When RaN2 [C2/c, monoclinic] (ε_biax = +0.75% in the (010) plane) is calculated with DFT-r2SCAN, the distance from Ra to its farthest first-shell neighbor is 3.121 angstrom and the out-of-plane strain normal to (010) is -0.680 %.
When RaSr2PdO5 [Immm] (-0.8% uniaxial strain along [010]) is calculated with DFT-r2SCAN, the distance from Ra to its farthest first-shell neighbor is 2.992 angstrom and the mean lateral strain ε_lat is 0.156 %.